Calculations on Ru deposition on an Ru(0001) substrate by thermal ALD with sequential exposures to RuCl4 and then SiH(CH3)3 (doses: 10 Pa for 2 s then 100 Pa for 10 s, with 5 s purges) with a mean-field microkinetic model on r2SCAN+rVV10//rev-vdW-DF2 (worse than guessing on published processes) (remark: this model missed its lab check; the precursor may be bound too weakly, as this method favours another spin; no growth of Ru, with solid C favoured; that may be false, as this functional puts deposition too far uphill; the outcome rests on a by-product's vapour pressure, which is very unsure) yield a net Ru growth per cycle (400 °C) of 0.00 atoms/nm².